Computed values

## Cs2Al2O9P2 in P-1, triclinic
r2SCAN meta-GGA results
nearest-neighbour bond length d(P–O): 1.49 Å
nearest-neighbour bond length d(Al–O): 1.69 Å
nearest-neighbour bond length d(Cs–O): 2.99 Å

## Zn2HgO3 in Fdd2, orthorhombic, T = 300 K
r2SCAN meta-GGA results
third- to second-order force ratio F3/F2 in percent at classical thermal displacements: 24
Γ_4ph as a percentage of Γ_total for heat-carrying phonons: 22
wave-like tunneling share of κL in percent: 23

## LaAlP2O8 in P-3, trigonal, T = 600 K
r2SCAN meta-GGA results
frequency at which the normalised accumulated lattice thermal conductivity for 100 nm crystallites reaches 50%: 191 cm⁻¹
frequency at which the normalised accumulated lattice thermal conductivity for 100 nm crystallites reaches 90%: 554 cm⁻¹

## RhCuF6 in R-3, rhombohedral
r2SCAN meta-GGA results
volume per atom: 11 Å³ per atom

## SnZrCa2O6 in R3, rhombohedral
r2SCAN meta-GGA results
rms vibrational amplitude of calcium in the c direction at 298 K: 0.093 Å
298 K rms displacement ⟨u_⊥c²⟩^(1/2) of calcium atoms: 0.077 Å
rms vibrational amplitude of zirconium in the c direction at 298 K: 0.060 Å
298 K rms displacement ⟨u_⊥c²⟩^(1/2) of zirconium atoms: 0.057 Å
rms vibrational amplitude of tin in the c direction at 298 K: 0.057 Å
298 K rms displacement ⟨u_⊥c²⟩^(1/2) of tin atoms: 0.054 Å

## strontium niobium oxynitride in Ima2, orthorhombic, electron carriers
r²SCAN + spin-orbit coupling results
remark: The undoped crystal's own electrons and holes change the coefficient by 10 μV/K or more up to 10¹⁸ per cm³ at 900 K, and the second set's often at heavier doping and lower temperature too. Those values hang on the gap, and on giving electrons and holes the same relaxation time. r2SCAN usually makes a gap too narrow. HSE06 gives these bands a gap of 1.37 eV
Seebeck coefficient S at T = 900 K and doping concentration 1e+18 cm⁻³: -374 μV K⁻¹
Seebeck coefficient S at T = 900 K and doping concentration 1e+19 cm⁻³: -418 μV K⁻¹
Seebeck coefficient S at T = 900 K and doping concentration 1e+20 cm⁻³: -233 μV K⁻¹
Seebeck coefficient S at T = 900 K and doping concentration 1e+21 cm⁻³: -100 μV K⁻¹

## In2Ni3Se2 shandite
r2SCAN meta-GGA results
critical temperature Tc (Coulomb pseudopotential μ* = 0.10): 0.10 K
critical temperature Tc (Coulomb pseudopotential μ* = 0.16): 0.00 K

## caesium magnesium chloride in P63/mmc, hexagonal, T = 300 K
r²SCAN+rVV10 results
lattice thermal conductivity κL: 1.8 W/m·K
lattice thermal conductivity without isotope scattering: 1.8 W/m·K
κph with boundary scattering for 100 nm grains: 1.6 W/m·K
lattice thermal diffusivity: 1.3 mm²/s
CV per unit volume: 1.42 MJ/(m³ K)
specific-heat-weighted anharmonic phonon linewidth in percent of frequency: 4.4

## niobium(IV) oxide in P21/c, monoclinic
r2SCAN meta-GGA results
calculated lowest direct bandgap: 0.49 eV

## CaLiSb in Pnma, orthorhombic, T = 600 K
r2SCAN meta-GGA results
κL,a: 2.0 W/m·K
phonon thermal conductivity along b: 2.0 W/m·K
lattice thermal conductivity along the c axis: 1.4 W/m·K

## Ga2BaSiS6 in P1, triclinic
r2SCAN meta-GGA results
phonon cut-off frequency ν_max: 557 cm⁻¹
highest longitudinal-optic mode frequency at the Brillouin zone centre: 556 cm⁻¹
phonon band center: 235 cm⁻¹
Debye temperature θD from the average phonon frequency: 450 K
width of the widest forbidden frequency range between phonon bands: 95 cm⁻¹
vibrational zero-point energy: 43.6 meV per atom

## NZP-type BaZr4P6O24
r2SCAN meta-GGA results
constant-volume specific heat capacity at 298 K: 0.536 J/(g K)